{"formula": "surface-hydroxylated m-HfO₂(1̄11) (2.3 OH_t and 2.3 OH_br per nm²)", "case": "N atom (in C12H29N3Ta; bonded to C and Ta, and to Hf of the surface) of the adsorbed product of the step O-H* + Ta(NtBu)(NEt2)3 → O-Ta(NtBu)(NEt2)2* + HNEt2, coverage 0.76 per nm²", "xc": "PBEsol ΔSCF on r2SCAN+rVV10 geometries", "remark": "not checked against measurements; the product may have lower forms", "core-level N 1s binding-energy shift (relative to N bonded to C and Ta in gaseous Ta(NtBu)(NEt2)3) [eV]": -0.14}
{"formula": "(Mg, Si) co-doped layered hexagonal AlN with 16.7% Mg and 16.7% Si on the cation sites, layers held flat", "case": "clamped to the wurtzite phase's (0001) plane at +3% biaxial strain, one quasi-random Al32Mg8Si8N48 cell", "xc": "r2SCAN+rVV10", "effective coordination of Al atoms": 4.1, "mean bond length around Al [angstrom]": 1.895, "effective coordination of Mg atoms": 4.6, "mean bond length around Mg [angstrom]": 2.021, "effective coordination of Si atoms": 3.8, "mean bond length around Si [angstrom]": 1.777}
{"formula": "surface reaction Si₂Cl₆(a) → 2 SiCl₃(a) on Si-terminated TaSi₂ (101̄2) precovered with 7.9 Cl per square nanometre", "case": "1.53 nm² cell", "xc": "optB88-vdW//rev-vdW-DF2", "remark": "the same calculation in rev-vdW-DF2 missed its lab check on clean surfaces' barriers; the surface itself rearranges; the layer rearranges into a lower form than its reference; an adsorbed state may be short-lived; the barrier may be too high, as the path starts above the reactants' lowest state; counts from the reactant's rearranged layer; the top may be too high, as its layer is in a higher form than the reactant's; may include a further rebuilding of the surface; DFT didn't follow the whole path", "activation barrier relative to the adsorbed reactant [eV]": 2.64}
{"formula": "[Ge(C₇H₄O₃)(OH)₄]²⁻ dianion in the aqueous phase", "case": "octahedral, singlet, ligand bound by 1 carboxyl O and 1 phenolic O; ligand, in any protonation state: salicylate", "xc": "B3LYP-D4/C-PCM with 12 explicit outer waters", "average bond distance between Ge and the ligand's phenolic O [angstrom]": 1.931, "average Ge–O(carboxyl) bond length [angstrom]": 1.961, "average germanium–hydroxide bond distance [angstrom]": 1.889, "number of hydrogen bonds donated to outer-sphere water molecules": 1, "number of H-bonds accepted by the solute from the outer waters": 9}